DFT results

In-Ga-Zn oxide (amorphous, 1:3:6 metal atomic ratio), Ga atom (with a share of the trapped electrons; neighbours O at 1.88, 1.92 and 1.93 Å; nearest metal Zn at 2.51 Å; 1.66 Å from the defect) at an O vacancy holding one H (charge -1; as H on metal; the missing O was bonded to 1 In, 1 Ga and 2 Zn; nearest metals Zn at 1.5 Å, Ga at 1.7 Å, Zn at 2.0 Å, In at 2.6 Å and Ga at 3.5 Å)
functional: r2SCAN ΔSCF
remark: not checked against measurements; a learned potential made the glass; metals trap two of the electrons, and in HSE06 such forms are almost never as stable as charge +1; without the cell's charged background, about 0.2 eV higher per unit of positive charge
XPS chemical shift ΔE$_b$ of the Ga 2p level relative to its mean in the defect-free film: -0.45 eV

amorphous In-Ga oxide (In:Ga = 1:2), Ga atom (with a share of the trapped electrons; neighbours O at 1.85, 1.96 and 1.98 Å; nearest metal In at 2.73 Å; 2.54 Å from the defect) at interstitial H (charge -1; as a hydroxyl; nearest metals Ga at 2.4 Å, Ga at 2.5 Å, Ga at 2.5 Å, In at 2.9 Å and Ga at 3.2 Å)
functional: r2SCAN ΔSCF
remark: not checked against measurements; a learned potential made the glass; metals trap two of the electrons, and in HSE06 such forms are almost never as stable as charge +1; without the cell's charged background, about 0.2 eV higher per unit of positive charge
XPS chemical shift ΔE$_b$ of the Ga 2p level relative to its mean in the defect-free film: -0.80 eV

a-Ga$_2$O$_3$, Ga atom (with a share of the trapped electrons; neighbours O at 1.88, 1.89 and 1.93 Å; nearest metal Ga at 2.45 Å; 5.11 Å from the defect) at interstitial H (charge -1; as a hydroxyl; nearest metals Ga at 2.3 Å, Ga at 2.5 Å, Ga at 2.7 Å, Ga at 2.8 Å and Ga at 3.0 Å)
functional: r2SCAN ΔSCF
remark: not checked against measurements; a learned potential made the glass; metals trap two of the electrons; includes a lasting rearrangement of the glass; without the cell's charged background, about 0.2 eV higher per unit of positive charge
XPS chemical shift ΔE$_b$ of the Ga 2p level relative to its mean in the defect-free film: -0.55 eV

amorphous gallium zinc oxide with an atomic Ga:Zn ratio of 2:1, Ga atom (with a share of the trapped electrons; neighbours O at 1.85, 1.88 and 1.90 Å; nearest metal Zn at 2.49 Å; 4.39 Å from the defect) at interstitial H (charge -1; as a hydroxyl; nearest metals Ga at 2.3 Å, Zn at 2.4 Å, Ga at 2.5 Å, Ga at 2.5 Å and Zn at 2.7 Å)
functional: HSE06 ΔSCF on r2SCAN geometries
remark: not checked against measurements; a learned potential made the glass; metals trap two of the electrons; includes a lasting rearrangement of the glass; without the cell's charged background, about 0.2 eV higher per unit of positive charge
XPS chemical shift ΔE$_b$ of the Ga 2p level relative to its mean in the defect-free film: -0.51 eV

amorphous indium gallium oxide with an atomic In:Ga ratio of 1:1, Ga atom (with a share of the trapped electrons; neighbours O at 1.86, 1.88 and 2.13 Å; nearest metal Ga at 2.58 Å; 1.56 Å from the defect) at an O vacancy holding one H (charge -1; as H on metal; the missing O was bonded to 1 In and 2 Ga; nearest metals Ga at 1.6 Å, Ga at 1.6 Å, In at 2.3 Å, In at 3.4 Å and Ga at 3.6 Å)
functional: LAK ΔSCF on r2SCAN geometries
remark: not checked against measurements; a learned potential made the glass; metals trap two of the electrons, and in HSE06 such forms are almost never as stable as charge +1; without the cell's charged background, about 0.2 eV higher per unit of positive charge
XPS chemical shift ΔE$_b$ of the Ga 2p level relative to its mean in the defect-free film: -0.27 eV